amorphous Sb12In11Te77 | r2SCAN+rVV10 (remark: a learned potential made the glass) | harmonic specific heat at 100 K: 0.169 J/g·K | harmonic specific heat at 150 K: 0.184 J/g·K | harmonic specific heat at 200 K: 0.190 J/g·K | harmonic specific heat at 250 K: 0.193 J/g·K | harmonic specific heat at 300 K: 0.195 J/g·K | harmonic specific heat at 400 K: 0.196 J/g·K
amorphous Sn44In36W20 oxide | r2SCAN+rVV10 (remark: a learned potential made the glass) | harmonic specific heat at 100 K: 0.155 J/g·K | harmonic specific heat at 150 K: 0.225 J/g·K | harmonic specific heat at 200 K: 0.279 J/g·K | harmonic specific heat at 250 K: 0.319 J/g·K | harmonic specific heat at 300 K: 0.349 J/g·K | harmonic specific heat at 400 K: 0.389 J/g·K
aluminum germanium tellurium oxide glass (Al/(Al+Ge+Te) = 0.32, Ge/(Al+Ge+Te) = 0.07) | r2SCAN+rVV10 (remark: a learned potential made the glass) | harmonic specific heat at 500 K: 0.514 J/g·K | harmonic specific heat at 600 K: 0.534 J/g·K
Si₀.₄₀₈C₀.₅₉₂:H glass (29 at.% H, 2.034 g/cc) | r2SCAN+rVV10 (remark: a learned potential made the glass) | harmonic specific heat at 500 K: 1.25 J/g·K | harmonic specific heat at 600 K: 1.36 J/g·K
amorphous Ge30Te36Se34 | r2SCAN+rVV10 (remark: a learned potential made the glass) | harmonic specific heat at 100 K: 0.193 J/g·K | harmonic specific heat at 150 K: 0.225 J/g·K | harmonic specific heat at 200 K: 0.240 J/g·K | harmonic specific heat at 250 K: 0.248 J/g·K | harmonic specific heat at 300 K: 0.252 J/g·K | harmonic specific heat at 400 K: 0.257 J/g·K
S-As-Se glass (33 at.% As and 28 at.% Se, balance S) | r2SCAN+rVV10 (remark: a learned potential made the glass) | harmonic specific heat at 500 K: 0.408 J/g·K | harmonic specific heat at 600 K: 0.411 J/g·K
ITO glass (Sn:In = 61:39) | r2SCAN+rVV10 (remark: a learned potential made the glass) | harmonic specific heat at 500 K: 0.430 J/g·K | harmonic specific heat at 600 K: 0.444 J/g·K
amorphous Al65Zr24Si11 oxide | r2SCAN+rVV10 (remark: a learned potential made the glass) | harmonic specific heat at 500 K: 0.808 J/g·K | harmonic specific heat at 600 K: 0.848 J/g·K
Ge-Se-S glass (40 at.% Se and 17 at.% S, balance Ge) | r2SCAN+rVV10 (remark: a learned potential made the glass) | harmonic specific heat at 500 K: 0.356 J/g·K | harmonic specific heat at 600 K: 0.359 J/g·K
titanium bismuth oxide glass (Bi/(Ti+Bi) = 0.32) | r2SCAN+rVV10 (remark: a learned potential made the glass) | harmonic specific heat at 500 K: 0.488 J/g·K | harmonic specific heat at 600 K: 0.504 J/g·K
Te-Sb glass (16 at.% Sb, balance Te) | r2SCAN+rVV10 (remark: a learned potential made the glass) | harmonic specific heat at 100 K: 0.170 J/g·K | harmonic specific heat at 150 K: 0.184 J/g·K | harmonic specific heat at 200 K: 0.189 J/g·K | harmonic specific heat at 250 K: 0.192 J/g·K | harmonic specific heat at 300 K: 0.193 J/g·K | harmonic specific heat at 400 K: 0.195 J/g·K
SiAlSrZrON glass (13.2 at.% Si, 9.8 at.% Al, 9.8 at.% Sr, 9.8 at.% Zr, 32.2 at.% O and 25.3 at.% N) | r2SCAN+rVV10 (remark: a learned potential made the glass) | harmonic specific heat at 500 K: 0.650 J/g·K | harmonic specific heat at 600 K: 0.680 J/g·K
amorphous C61Si25H14 at 2.290 g/cm³ | r2SCAN+rVV10 (remark: a learned potential made the glass) | harmonic specific heat at 100 K: 0.196 J/g·K | harmonic specific heat at 150 K: 0.367 J/g·K | harmonic specific heat at 200 K: 0.530 J/g·K | harmonic specific heat at 250 K: 0.677 J/g·K | harmonic specific heat at 300 K: 0.806 J/g·K | harmonic specific heat at 400 K: 1.01 J/g·K
amorphous Sn60In26Ga14 oxide | r2SCAN+rVV10 (remark: a learned potential made the glass) | harmonic specific heat at 100 K: 0.160 J/g·K | harmonic specific heat at 150 K: 0.239 J/g·K | harmonic specific heat at 200 K: 0.300 J/g·K | harmonic specific heat at 250 K: 0.346 J/g·K | harmonic specific heat at 300 K: 0.380 J/g·K | harmonic specific heat at 400 K: 0.423 J/g·K
glassy Fe-B-Co (25 at.% B and 20 at.% Co, balance Fe) | r²SCAN (remark: a learned potential made the glass) | harmonic specific heat at 100 K: 0.230 J/g·K | harmonic specific heat at 150 K: 0.331 J/g·K | harmonic specific heat at 200 K: 0.393 J/g·K | harmonic specific heat at 250 K: 0.434 J/g·K | harmonic specific heat at 300 K: 0.462 J/g·K | harmonic specific heat at 400 K: 0.494 J/g·K
As-Se-S-Ge glass (31 at.% Se, 19 at.% S and 18 at.% Ge, balance As) | r2SCAN+rVV10 (remark: a learned potential made the glass) | harmonic specific heat at 500 K: 0.359 J/g·K | harmonic specific heat at 600 K: 0.362 J/g·K
glassy Co-B-Ga (10 at.% B and 5 at.% Ga, balance Co) | r²SCAN (remark: a learned potential made the glass; some cells are partly ordered) | harmonic specific heat at 100 K: 0.231 J/g·K | harmonic specific heat at 150 K: 0.317 J/g·K | harmonic specific heat at 200 K: 0.363 J/g·K | harmonic specific heat at 250 K: 0.391 J/g·K | harmonic specific heat at 300 K: 0.408 J/g·K | harmonic specific heat at 400 K: 0.427 J/g·K
amorphous Sn68In32 oxide | r2SCAN+rVV10 (remark: a learned potential made the glass) | harmonic specific heat at 100 K: 0.156 J/g·K | harmonic specific heat at 150 K: 0.232 J/g·K | harmonic specific heat at 200 K: 0.291 J/g·K | harmonic specific heat at 250 K: 0.336 J/g·K | harmonic specific heat at 300 K: 0.368 J/g·K | harmonic specific heat at 400 K: 0.409 J/g·K
Se-Ge-Te glass (17 at.% Ge and 15 at.% Te, balance Se) | r2SCAN+rVV10 (remark: a learned potential made the glass) | harmonic specific heat at 500 K: 0.287 J/g·K | harmonic specific heat at 600 K: 0.289 J/g·K
amorphous Ti67Ta28Pb5 oxide | r2SCAN+rVV10 (remark: a learned potential made the glass) | harmonic specific heat at 500 K: 0.537 J/g·K | harmonic specific heat at 600 K: 0.557 J/g·K
glassy Co-Fe-B-P (34 at.% Fe, 22 at.% B and 5 at.% P, balance Co) | r²SCAN (remark: a learned potential made the glass) | harmonic specific heat at 500 K: 0.508 J/g·K | harmonic specific heat at 600 K: 0.518 J/g·K
titanium lead oxide glass (Pb/(Ti+Pb) = 0.41) | r2SCAN+rVV10 (remark: a learned potential made the glass) | harmonic specific heat at 100 K: 0.172 J/g·K | harmonic specific heat at 150 K: 0.242 J/g·K | harmonic specific heat at 200 K: 0.296 J/g·K | harmonic specific heat at 250 K: 0.335 J/g·K | harmonic specific heat at 300 K: 0.363 J/g·K | harmonic specific heat at 400 K: 0.400 J/g·K
zirconium aluminum hafnium niobium oxide glass (Al/(Zr+Al+Hf+Nb) = 0.28, Hf/(Zr+Al+Hf+Nb) = 0.16, Nb/(Zr+Al+Hf+Nb) = 0.06) | r2SCAN+rVV10 (remark: a learned potential made the glass) | harmonic specific heat at 100 K: 0.162 J/g·K | harmonic specific heat at 150 K: 0.261 J/g·K | harmonic specific heat at 200 K: 0.341 J/g·K | harmonic specific heat at 250 K: 0.402 J/g·K | harmonic specific heat at 300 K: 0.447 J/g·K | harmonic specific heat at 400 K: 0.506 J/g·K
amorphous Hf52Al48 oxide | r2SCAN+rVV10 (remark: a learned potential made the glass) | harmonic specific heat at 500 K: 0.446 J/g·K | harmonic specific heat at 600 K: 0.465 J/g·K